compound & space group & system & theory & energy difference ΔE with respect to the unstrained lattice [meV atom⁻¹] & mean in-plane stress (negative in compression) [GPa] \\
\hline
BiSbOS$_{2}$ & No. 129 & biaxially strained by +3% in the (001) plane & SevenNet-l3i5+D3(BJ) (machine-learned potential) & 19.06 & 4.859 \\